compound & symmetry & functional & shear modulus [GPa] & Young's modulus [GPa] & experiment \\
\hline
Li12HgCd5S12 & C2 & r2SCAN+rVV10 & 21 & 52 & - \\
Ag7Au11In2 & P-3m1 & r2SCAN & 24 & 67 & - \\
LaTeCl & Pnma & r2SCAN+rVV10 & 31 & 80 & - \\
BaCuN & C2/c & r2SCAN & 23 & 60 & - \\
β-cristobalite-like CO2 & - & r2SCAN & 137 & 321 & CO2 (solid, Pa-3): Young's modulus = 13.12 GPa (80 K) \\
TlBO2 & R-3 & r2SCAN & 7 & 17 & - \\
zinc-blende CdS & F-43m & r2SCAN & 17 & 47 & CdS (P63mc): Young's modulus = 45 GPa; CdS (hexagonal, P63mc): shear modulus = 15 GPa (293 K, polycrystal average from single-crystal data) \\
SrIr2As2 & P3_221 & r2SCAN+rVV10 & 38 & 103 & - \\
Mg3Mn2Te5 & Imm2 & r2SCAN & 13 & 35 & - \\
LiHgI3 & I-4 & r2SCAN+rVV10 & 6 & 15 & - \\
Pt4AlGe2Si & P2_1 & r2SCAN & 72 & 190 & - \\
NaMgZnBeScSe5 & P1 & r2SCAN & 33 & 82 & - \\
cristobalite-like GeSe2 & I-42d & r2SCAN+rVV10 & 14 & 35 & GeSe2 (amorphous): shear modulus = 11 GPa, Young's modulus = 27.5 GPa \\
Hg2ScIn3Sn2S12 & C2/m & r2SCAN+rVV10 & 21 & 57 & - \\
K2NiF4-type Ba2RuO4 & I4/mmm & r2SCAN & 58 & 150 & - \\
LaRh2As & Pnma & r2SCAN+rVV10 & 41 & 112 & - \\
Cu6PtO8 & C2/m & r2SCAN & 25 & 69 & - \\
BiGeBO5 & P3_1 & r2SCAN & 58 & 152 & - \\
CuReN2 & P-6m2 & r2SCAN & 116 & 305 & - \\
BiCu2SbS4 & P21/c & r2SCAN+rVV10 & 29 & 74 & - \\
Sc2BeAs & Pmmn & PBEsol & 37 & 95 & - \\
CdAu2O4 & I41/a & r2SCAN & 50 & 132 & - \\
ordered Ba0.25Ca1.75N & P2_1/m & r2SCAN+rVV10 & 23 & 58 & - \\
Ta3Ni5Sb5 & C2 & r2SCAN & 68 & 172 & - \\
NaCaPd8Al2 & P4/nmm & r2SCAN & 47 & 123 & - \\
Ra5BiSc2O7 & P4/mmm & r2SCAN & 36 & 91 & - \\
LiMg2InTe4 & Pmn21 & r2SCAN+rVV10 & 12 & 32 & - \\
Pt2In3 & P-3m1 & r2SCAN & 47 & 126 & - \\
ordered MgW0.5Mo0.5N2 & P-6m2 & r2SCAN & 208 & 498 & - \\
Sc4Ti2Cu8Be12Zn3 & I4/mmm & r2SCAN & 90 & 217 & - \\
Ta4Ni25 & I-43m & r2SCAN & 78 & 208 & - \\
BaIrAs2 & P2_1/m & r2SCAN & 42 & 107 & - \\